Crystal & Symmetry & System & Method & Remark & Result \\
\hline
a-In-Ga-O (cation ratio In:Ga = 3:1) & - & O atom (bonded to 1 In and 2 Ga at 1.87 to 2.19 Å), defect-free, quenched sample 3 & r²SCAN with semicore states & such values missed their lab check; a learned potential made the glass & ¹⁷O QCC (C_Q) -4.00 MHz \\
gas-phase ion-pair formation e⁻ + Mg(EtCp)2 → Mg(EtCp)⁺ + EtCp⁻ + e⁻ & - & - & ωB97M-V//ωB97X-D3(BJ) & not checked against measurements & reaction threshold energy from thermochemistry at 0 K 8.13 eV \\
amorphous Ga-Zn oxide (Ga:Zn = 2:1) & - & O atom (bonded to 2 Ga and 1 Zn at 1.86 to 2.06 Å), defect-free, quenched sample 1 & HSE06 on r²SCAN geometries & such values missed their lab check; a learned potential made the glass & ¹⁷O QCC (C_Q) 5.33 MHz \\
clean W(110) surface & - & Si atom (in C3H7Si; bonded to C, and to 4 W of the surface) of reacted Si(nPr)Cl3 (split into C3H7Si (on W) and 3 × Cl (on W)), coverage 0.88 per nm² & RPBE ΔSCF on r²SCAN+rVV10 geometries & its lab check passed, but had no case like this; other products may be lower & binding energy Eb of the silicon 2p3/2 level with respect to the Fermi energy after calibration to one experimental line 98.76 eV \\
monoclinic hafnia & P2_1/c & Au_{Hf}, charge -3, atom: O with 3 Hf at 2.04 to 2.15 Å, 2.4 Å from the defect & HSE06 ΔSCF on r²SCAN geometries & such values missed their lab check & O 1s XPS chemical shift vs. the equivalent site in the defect-free crystal -1.42 eV; O 1s BE shift referenced to the mean over O sites in the pristine host -1.16 eV \\
Si3Ge:Sb (P-4m2, 4.17% of Si sites, [Sb] = 1.5×10²¹ cm⁻³) & - & ordered alloy, periodic array of neutral dopants, site beside 2 Si and 2 Ge, at the undoped r2SCAN lattice, site symmetry mm2, no spin-orbit coupling & TASK on r²SCAN geometries & the same calculation in HSE06 missed its lab check; another form is close in energy, and other methods may prefer it; the sampled k-points may miss some valleys & conductivity effective mass of the undoped host with an equal electron concentration in jellium 0.450 m₀; bare plasma frequency ωp of the dopant-free host with equally many electrons in jellium 2.15 eV \\
amorphous CoSi & - & melt-quenched & DFT (PBEsol) & a learned potential made the glass & density of states at the Fermi energy N(EF) 0.56 states/(eV atom); energy above the P213 crystal 0.273 eV/atom \\
InGaZnO4 in a low-density amorphous state at 4.75 g/cm³ & - & Ga atom (bonded to 5 O; to 4 O without the defect; 2.81 Å from the defect) at an O vacancy holding two H (charge +2; as one H on metal and a hydroxyl; the missing O was bonded to 1 Ga and 2 Zn; nearest metals Ga at 1.8 Å, Zn at 2.5 Å, Zn at 2.8 Å, In at 3.1 Å and Ga at 3.7 Å) & r2SCAN meta-GGA & not checked against measurements; a learned potential made the glass; without the cell's charged background, about 0.2 eV higher per unit of positive charge; with the core hole its sign may differ & Ga 1s binding energy shift in the initial-state approximation, relative to the Ga mean in the pristine film 0.47 eV; Ga 1s BE shift (initial state only, same atom, defective minus pristine) 0.26 eV \\
scission of surface-bound AlH(CH2CHCH2) into surface-bound AlH and CH2CHCH2 on the Al/Rh termination of RhAl(110) & - & - & harmonic transition-state theory on r²SCAN+rVV10//rev-vdW-DF2 & the same calculation in rev-vdW-DF2 missed its lab check on barriers & decadic logarithm of the forward rate coefficient in s⁻¹ at 200 °C 2.1; decadic logarithm of the forward rate coefficient in s⁻¹ at 300 °C 3.8; decadic logarithm of the forward rate coefficient in s⁻¹ at 400 °C 4.9; log10(k_rev/s⁻¹) at 300 °C, per site at unit coverages 4.6 \\
gas-phase dissociative electron attachment e⁻ + IrCp(CO)(N2) → IrCp(N2)⁻ + CO & - & - & ωB97M-V//ωB97X-D3(BJ) & not checked against measurements & reaction threshold energy from thermochemistry at 0 K 1.53 eV \\
InMe3 adsorbed on α-quartz SiO2(0001) with 9.7 geminal silanols per nm² & - & coverage 0.70 per nm², intact & RPA@PBEsol//r²SCAN+rVV10 & not checked against measurements & adsorbate binding energy Eb (more negative = stronger binding) -0.50 eV \\
isolated system of one neutral neon atom and one neutral antimony atom & - & lowest electronic state found, relative to the separate atoms & scalar-relativistic LDA & not checked against measurements & potential energy of interaction with the atoms 3 Å apart 0.014 eV; potential energy of interaction with the atoms 3.25 Å apart -0.019 eV \\
amorphous phase of In-Ga-Zn-O with 2:1:3 cation stoichiometry & - & In atom (neighbours O at 2.06, 2.09, 2.11, 2.13 and 2.17 Å; nearest metal Ga at 2.86 Å; 4.71 Å from the defect) at an O vacancy holding one H (charge 0; as H on metal; the missing O was bonded to 1 In and 3 Zn; nearest metals Zn at 1.9 Å, Zn at 2.2 Å, In at 2.2 Å, Zn at 2.4 Å and Zn at 3.2 Å) & r2SCAN meta-GGA & a learned potential made the glass; it may ionize in a larger cell; this form is never the stable one in HSE06 & s-projected atomic spin population (PAW sphere) 0.004 electrons; p component of the local spin magnetization in the PAW sphere 0.003 electrons; net spin of d character in the atom's projector augmented-wave sphere 0.001 electrons \\
perovskite SrTiO3 with 2 Gd for Sr and 1 Sr vacancy in 4 formula units & - & lowest arrangement found, stress-free, space group Pm, pseudocubic axes a ≤ b ≤ c & DFT (PBEsol) & not checked against measurements; omits the quantum motion that keeps real SrTiO3 non-polar; includes local shifts around the defects & average a-axis polar displacement of titanium atoms 0.041 Å; average Ti polar off-centering along b 0.140 Å; site-averaged Ti polar displacement δc 0.000 Å \\
amorphous phase of In-Ga-Zn-O with 1:1:2 cation stoichiometry & - & Zn atom (bonded to 4 O; 3.99 Å from the defect) at interstitial H (charge -1; as a hydroxyl; nearest metals Zn at 2.4 Å, Zn at 2.5 Å, In at 2.7 Å, Zn at 2.8 Å and Zn at 3.3 Å) & HSE06 on r²SCAN geometries & such values missed their lab check; a learned potential made the glass; metals trap two of the electrons, and in HSE06 such forms are almost never as stable as charge +1; includes a lasting rearrangement of the glass & C_Q(⁶⁷Zn) 18.7 MHz \\
the reaction Si3H8* + Br* → SiH3SiH2SiH2* + HBr* on Si-terminated ZrSi2(021) (axes c < a < b) & - & - & harmonic transition-state theory on optB88-vdW//rev-vdW-DF2 & the same calculation in rev-vdW-DF2 missed its lab check on barriers; a pose with a barely broken bond is lower & log10 of the site-normalized forward rate constant in s⁻¹ at unit coverages, 200 °C -5.6; log10 of the site-normalized forward rate constant in s⁻¹ at unit coverages, 300 °C -2.3; log10 of the site-normalized forward rate constant in s⁻¹ at unit coverages, 400 °C -0.1 \\
t-ZrO2 (space group P42/nmc) co-doped with 6.25% Gd and 3.12% Ge on cation sites plus 1.56% compensating V_O per O site & - & stress-free, one quasi-random Zr29Gd2GeO63 cell & r²SCAN+rVV10 & - & volume per cation 33.73 Å³ \\
clean Co(0001) surface & - & HfCl4 adsorbed on a full inhibitor layer of butanethiol (bound by BuSH → C4H9S* + ½ H2; 6.1 per nm²), less one molecule per cell,, 1.47 nm² cell & r²SCAN+rVV10 & not checked against measurements & molecular adsorption energy (negative if bound) -0.44 eV \\
tetragonal tin monoxide & - & Au_{Sn} & r²SCAN+rVV10 & - & number of unpaired electrons per defect of charge -1 0.0; number of unpaired electrons per defect of charge -2 1; local magnetic moment on the Au atom in charge state -2, within its PAW sphere 0.08 Bohr magnetons \\
gaseous MoOCl(NEt2) & - & name: chloro(diethylamido)oxomolybdenum & binary-encounter-Bethe (BEB) theory on Hartree-Fock orbitals with an ωB97M-V threshold & not checked against measurements; its ionization threshold is unsure; Hartree-Fock's electronic state may differ from DFT's; a ground state's spin is unsure & 8 eV total electron ionisation (EI) cross-section 0.00651 Å²; 10 eV total electron ionisation (EI) cross-section 0.193 Å²; 12 eV total electron ionisation (EI) cross-section 0.560 Å²; 15 eV total electron ionisation (EI) cross-section 2.14 Å²; 20 eV total electron ionisation (EI) cross-section 6.49 Å²; 30 eV total electron ionisation (EI) cross-section 13.1 Å² \\
clean Mo(110) surface & - & reaction Ru(PhEt)(Et-chd) → C16H21Ru* + H* (by C-H scission; Ru(PhEt)(Et-chd) = (1-ethyl-1,4-cyclohexadiene)(ethylbenzene)ruthenium), 1.12 nm² cell & rev-vdW-DF2//r²SCAN+rVV10 & r2SCAN+rVV10 missed its lab check on barriers; crowded by its periodic images; the adsorbed molecule has a nearly broken bond & transition-state energy relative to the adsorbed state 0.39 eV \\
surface reaction RhF(ads) → Rh(ads) + F(ads) on Rh(111) & - & - & rev-vdW-DF2 & - & length of the breaking Rh-F bond in the transition state 3.62 Å; magnitude of the TS imaginary frequency with the slab atoms held fixed 78 1/cm; Bader charge on the adsorbate in the transition state (net) -0.55 e; zero-point vibrational energy correction to the forward reaction barrier -0.02 eV \\
Zn in place of one Mo atom 1.5 Å below the Si-terminated Mo3Si(110) surface & - & Zn relaxes off the site & RPBE on rescaled rev-vdW-DF2 geometries & the same calculation in rev-vdW-DF2 missed its lab check on pure metals & substitution energy of Zn for Mo relative to bulk Zn and bulk Mo 1.00 eV; solute segregation energy (zero at the corresponding site 4.1 Å deep, negative where this site is more stable) -0.67 eV \\
clean Cu(111) surface & - & reaction Ru(tmm)(CO)3 → Ru(tmm)(CO)2* + CO* (Ru(tmm)(CO)3 = tricarbonyl(trimethylenemethane)ruthenium) at a full inhibitor layer of CF3COOH (bound by CF3COOH → C2O2F3* + ½ H2; 6.1 per nm²), less one molecule per cell,, 1.48 nm² cell, gas at 10 Pa & transition-state theory on r²SCAN+rVV10 & not checked against measurements; a surface atom is drawn up, over an unknown barrier; an unconfirmed saddle; the inhibitors move aside, over an unknown barrier; the product can fall back, so it assumes a further step that takes 1 s; with estimated vibrations & log10(net TOF / s⁻¹) at 150 °C, without competing reactions -24.9; log10(net TOF / s⁻¹) at 250 °C, without competing reactions -22.6; log10(net TOF / s⁻¹) at 350 °C, without competing reactions -21.1 \\
amorphous phase of In-Ga-Zn-O with 1:3:2 cation stoichiometry & - & Ga atom (with a share of the trapped electrons; neighbours O at 1.90, 1.92 and 1.95 Å; nearest metal Ga at 2.40 Å; 1.79 Å from the defect) at an O vacancy holding one H (charge -1; as H on metal; the missing O was bonded to 3 Ga; nearest metals Ga at 1.6 Å, Ga at 1.8 Å, Ga at 2.1 Å, Ga at 3.4 Å and Ga at 3.6 Å) & r2SCAN meta-GGA & such values missed their lab check; a learned potential made the glass; metals trap two of the electrons, and in HSE06 such forms are almost never as stable as charge +1 & C_Q (e²qQ/h) of ⁷¹Ga -23.6 MHz; asymmetry parameter η of the electric field gradient tensor 0.69 \\
isolated system of one neutral fluorine atom and one neutral magnesium atom & - & lowest electronic state found & scalar-relativistic r²SCAN & - & HOMO energy at 0.1 Å -2.49 eV; HOMO energy at 0.15 Å -1.79 eV; HOMO energy at 0.2 Å -5.47 eV; HOMO energy at 0.25 Å -8.21 eV; HOMO energy at 0.3 Å -6.57 eV; HOMO energy at 0.35 Å -5.49 eV \\
zinc-blende SiGe & F-43m & interstitial W, an ordered alloy, net spin 1 μB at charge +1 and 0 μB at charge 0 & r2SCAN meta-GGA & such values missed their lab check & ħΩ (charge +1, +1/0 configuration coordinate) 17 meV; relaxation energy in charge state 0, from the equilibrium geometry of charge state +1 0.08 eV; Huang–Rhys S of the final charge state 0 after a vertical transition at the geometry of charge state +1 4.1; ħΩ (charge 0, +1/0 configuration coordinate) 19 meV; free-to-bound emission linewidth at 0 K (electron capture in charge state +1) 0.09 eV \\
hydroxylated rutile SnO2(110), with 4.7 terminal OH and 4.7 bridging OH per nm², after replacing 9.3 OH per nm² by Cl & - & 1.29 nm² cell & r²SCAN+rVV10 & sensitive to the slab's thickness & valence-band maximum (VBM) of the upper half-slab on the absolute vacuum scale -6.74 eV; E_LUMO − E_vac for the upper half of the slab -6.39 eV \\
gas-phase ion-pair formation e⁻ + Ta(NtBu)(NEt2)2 → Ta(NEt2)2⁺ (rearranged) + NtBu⁻ + e⁻ & - & - & B2GP-PLYP-D3(BJ)//ωB97X-D3(BJ) & not checked against measurements; a ground state's spin is unsure & reaction threshold energy from thermochemistry at 0 K 11.42 eV \\
gaseous Si(NMe2)2(OH) & - & name: bis(dimethylamido)(hydroxo)silicon & binary-encounter-Bethe (BEB) theory on Hartree-Fock orbitals with an ωB97M-V threshold & not checked against measurements & 50 eV total electron ionisation (EI) cross-section 18.6 Å²; 70 eV total electron ionisation (EI) cross-section 19.9 Å²; 100 eV total electron ionisation (EI) cross-section 19.6 Å²; 200 eV total electron ionisation (EI) cross-section 15.7 Å²; 500 eV total electron ionisation (EI) cross-section 9.26 Å²; 1000 eV total electron ionisation (EI) cross-section 5.62 Å² \\
otherwise adsorbate-free Si(001)-2×1 at −1.5% in-plane strain & - & reaction SiH2* → SiH* + H* (decomposition of an adsorbed fragment; the group's H moves to a surface Si atom that is bonded to its site) bridging neighbouring atoms of two dimers in one row (Si and Si), 2.29 nm² cell & r²SCAN+rVV10 & not checked against measurements & energy of reaction to the product, lowest-energy site found -0.39 eV \\
surface-bound HCHO on aluminum-terminated θ-CuAl2(001) & - & - & detailed balance with unit sticking on rev-vdW-DF2 & this method missed its lab check on binding energies & log10 k_des(200 °C) in s⁻¹ -8.6; log10 k_des(300 °C) in s⁻¹ -4.1; log10 k_des(400 °C) in s⁻¹ -0.9 \\